Simulation summary

wurtzite GaN (P63mc), interstitial F next to interstitial F, charge -1, spin 1/2, about Cs symmetry, nucleus: Ga with 4 N at 1.92 to 1.95 Å, 4.02 Å from the atom with the most spin, mean of 2 alike
functional: HSE
remark: the isotropic part lacks core polarization
A_iso(⁶⁹Ga): -3.39 MHz
⁶⁹Ga anisotropic hyperfine parameter b (A∥ = a + 2b): 0.96 MHz